DFT results

| compound | space group | functional | remark | result |
|---|---|---|---|---|
| Y2OS2 | Ibam | r2SCAN+D3(BJ) | - | hole mass (harmonic mean over directions) 0.502 m_e |
| GaNbO4 | P21212 | r²SCAN | - | hole mass (harmonic mean over directions) 1.865 m_e |
| LuSbO4 | C2/m | SCAN+rVV10 | doubtful | hole mass (harmonic mean over directions) 6.296 m_e |
| Fr2NaGaCl5F | I4mm | N12 | - | hole mass (harmonic mean over directions) 1.572 m_e |
| ordered Mg0.25Cd0.25Zn0.5Te | I-42m | PBEsol | - | hole mass (harmonic mean over directions) 0.234 m_e; shear modulus (Hill average) 17.04 GPa; Young's modulus (Hill average) 45.25 GPa; elastic constant C11 56.96 GPa; elastic constant C12 36.19 GPa |
| ordered Ga0.25Al0.75Sb0.75As0.25 | Pm | LDA | - | hole mass (harmonic mean over directions) 0.130 m_e; shear modulus (Hill average) 33.00 GPa; Young's modulus (Hill average) 83.72 GPa; Poisson's ratio (Hill average) 0.269; Vickers hardness (empirical estimate) 4.983 GPa |
| ordered InSe0.25S0.75 | Cm | r2SCAN+D3(BJ) | - | hole mass (harmonic mean over directions) 0.311 m_e |
| LiIn3As2Te2 | P-4m2 | optB86b-vdW | - | hole mass (harmonic mean over directions) 0.118 m_e |
| Cs2KZrOH5 | I4mm | PBEsol | - | hole mass (harmonic mean over directions) 1.460 m_e |
| half-Heusler HfPtGe | - | rev-vdW-DF2 | - | hole mass (harmonic mean over directions) 0.299 m_e |
| ordered AlP0.2As0.2Sb0.6 | Imm2 | N12 | - | hole mass (harmonic mean over directions) 0.216 m_e |
| InAl3P2SbAs | Cm | TASK | - | hole mass (harmonic mean over directions) 0.314 m_e |
| AgMn2GaTe4 | I-42m | MS0 | - | hole mass (harmonic mean over directions) 0.668 m_e; largest spin moment on one atom 4.329 μB |
| ordered GaP0.4As0.4Sb0.2 | I-4m2 | r²SCAN | - | hole mass (harmonic mean over directions) 0.153 m_e; shear modulus (Hill average) 47.24 GPa; Young's modulus (Hill average) 116.7 GPa; elastic constant C11 146.0 GPa; elastic constant C12 24.39 GPa |
| RbLi2VO4 | I-42m | LMBJ | - | hole mass (harmonic mean over directions) 2.671 m_e |
| ScWN3 | Pmc21 | rev-vdW-DF2 | - | hole mass (harmonic mean over directions) 0.957 m_e |
| ordered SiTe1.5S0.5 | C2 | GLLB-SC | - | hole mass (harmonic mean over directions) 0.847 m_e |
| Na2H2Cl3F | Pm | PBEsol | doubtful | hole mass (harmonic mean over directions) 2.504 m_e |
| Sr4SbCl5 | Immm | BLYP | doubtful | hole mass (harmonic mean over directions) 0.596 m_e |
| lithium hexachlorozirconate | R-3 | r2SCAN+D3(BJ)-ATM | - | hole mass (harmonic mean over directions) 1.612 m_e |
| ordered Ga2Si0.5Ge0.5S | I-4 | mBJ | doubtful | hole mass (harmonic mean over directions) 0.502 m_e |
| La2CdPbO4Br2 | Amm2 | rSCAN | doubtful | hole mass (harmonic mean over directions) 1.712 m_e |
| Na3Ba2CaP2As | Amm2 | PBEsol | - | hole mass (harmonic mean over directions) 0.334 m_e; shear modulus (Hill average) 25.74 GPa; Young's modulus (Hill average) 62.86 GPa; Poisson's ratio (Hill average) 0.221; longitudinal speed of sound in a polycrystal 4.428 km/s |
| Ba5SrTe2Se4 | C2/m | PBEsol | - | hole mass (harmonic mean over directions) 0.471 m_e; shear modulus (Hill average) 21.51 GPa; Young's modulus (Hill average) 54.22 GPa; Poisson's ratio (Hill average) 0.260; longitudinal speed of sound in a polycrystal 3.596 km/s |
| SrCaMgN6C6O6 | R3 | vdW-DF2 | - | hole mass (harmonic mean over directions) 2.812 m_e; highest zone-centre vibration of the computed cell 1476 cm⁻¹; energy of mixing from Ca2MgN6C6O6 and Sr2MgN6C6O6 in the R-3 structure 2.223 meV/atom |
| ScKTe2 | P-3m1 | PBEsol | - | hole mass (harmonic mean over directions) 0.258 m_e; shear modulus (Hill average) 19.35 GPa; Young's modulus (Hill average) 48.55 GPa; elastic constant C11 58.54 GPa; elastic constant C12 21.09 GPa |
| Mg4As2O | I4/mmm | r²SCAN | doubtful | hole mass (harmonic mean over directions) 0.385 m_e |
| trititanium tetranitride | C2/m | AM05 | doubtful: the gap is so narrow that the bands may be inverted | hole mass (harmonic mean over directions) 0.494 m_e |
| Pb3MoO6 | R-3 | LDA | - | hole mass (harmonic mean over directions) 0.543 m_e |
| NiPtGeO6 | Cm | mBEEF | - | hole mass (harmonic mean over directions) 2.969 m_e |
| ordered Hg0.2Cd0.6Zn0.2Te | R3m | LDA | - | hole mass (harmonic mean over directions) 0.090 m_e |
| ZnWN2 | P63/mmc | r²SCAN | - | hole mass (harmonic mean over directions) 0.644 m_e |